With r2SCAN, we obtain for the (210) surface of Ba2RuTaO6 [Fm-3m] an E$_{vac}$ − E$_{F}$ of 2.8 eV.

Calculations on Sn$_{2}$Sr$_{3}$Se$_{5}$ [#5] with r²SCAN+rVV10 yield a V/N of 30 Å³ per atom.